DFT results

## groatite (NaCaMn$_2$H$_2$P$_3$O$_{12}$), (10$\bar{1}$) face, terminated by O (out of MnPO$_2$), with O, MnPO (out of MnPO$_2$) and O beneath, from the bulk band edges
HSE06 results
electron affinity: 1.72 eV

## ReSr$_2$LiN$_4$ (10$\bar{2}$) surface (space group #11), terminated by SrN (out of Sr$_2$N), with Sr (out of Sr$_2$N) and N beneath
r²SCAN results
surface energy: 0.72 J/m2

## GaHf$_2$Sb$_3$ (101) surface (space group #115), Sb-terminated, with Sb and 2 Hf beneath
r²SCAN results
work function: 4.69 eV

## CrB-type MnB (010) surface, Mn-terminated, with B beneath
r²SCAN results
work function: 3.66 eV